Calculated properties

Task: estimate the DFT-r2SCAN result for PbTi11N11 in P4/nmm.
Answer: bulk modulus 119 GPa

Task: estimate the DFT-r2SCAN result for MnFe4N5 in I4/m.
Answer: bulk modulus 173 GPa

Q: What does r²SCAN+U give for Mn2FeOsO6 in R3?
A: The bulk modulus is 185 GPa.

Q: What does r²SCAN+U give for Sr8Ni4O15 in Pmmm?
A: The bulk modulus is 113 GPa.